Computed values

Within RPBE on rescaled r2SCAN geometries, interstitial F in MoC in P-6m2 (under 1 bar each of HF and H2, if no compound forms) (remark: not checked against measurements) is found to have a log₁₀ c_eq (dissolved F atoms per host atom, T = 100 °C) of -76.9, a log₁₀ c_eq (dissolved F atoms per host atom, T = 400 °C) of -44.6 and a log₁₀ c_eq (dissolved F atoms per host atom, T = 800 °C) of -29.6.